At the r2SCAN+rVV10 level, Cs2Tl2Sb [C2/c, monoclinic] shows an E_f of -0.36 eV atom⁻¹. At the r2SCAN+U level, CoRhNbO6 [P4_2nm, tetragonal] shows an E_f of -1.77 eV atom⁻¹. At the r2SCAN+rVV10 level, C4H5N3S [P-1] shows an E_f of -0.01 eV atom⁻¹. At the r2SCAN+rVV10 level, Rb3Ce2BiTe6 [C2/m, monoclinic] shows an E_f of -1.35 eV atom⁻¹. At the r²SCAN level, TaRh2Pt [P4/mmm, tetragonal] shows an E_f of -0.72 eV atom⁻¹. At the r²SCAN level, Na3NdSm2S6 [C2/m] shows an E_f of -2.10 eV atom⁻¹. At the r²SCAN level, Y3PdZn2 [P-3m1, trigonal] shows an E_f of -0.56 eV atom⁻¹. At the r²SCAN level, TiCuGa2 [P4/mmm, tetragonal] shows an E_f of -0.40 eV atom⁻¹. According to r²SCAN, LiSr2ScSi2 [Ibam, orthorhombic] has an E_f of -0.57 eV atom⁻¹. According to r²SCAN, Pd6CuAl2 [Fmmm, orthorhombic] has an E_f of -0.61 eV atom⁻¹. At the r²SCAN level, Rb2UTa3O12 [R-3m, rhombohedral] shows an E_f of -2.89 eV atom⁻¹. At the r²SCAN level, Ba2CeYO6 [P21/c] shows an E_f of -3.20 eV atom⁻¹. At the r²SCAN level, Sc7In3N2 [Cmmm, orthorhombic] shows an E_f of -1.12 eV atom⁻¹. At the r²SCAN level, CaCuGa2Al [I-4m2, tetragonal] shows an E_f of -0.41 eV atom⁻¹. According to r2SCAN+rVV10, FrCoP [C2/m, monoclinic] has an E_f of -0.36 eV atom⁻¹. At the r2SCAN+rVV10 level, C5H11KO8S [P2_1, monoclinic] shows an E_f of -0.82 eV atom⁻¹.